{"formula": "BaCuSn3", "sg": "I4mm", "case": "-0.5% biaxial strain in the (100) plane", "xc": "hybrid DFT (HSE06)", "density of states N(E) averaged over approximately E_F ± 0.2 eV [states/eV per atom]": 0.234, "energy relative to the unstrained structure [meV per atom]": -2.218, "average in-plane normal stress (+ tensile, − compressive) [GPa]": 0.546}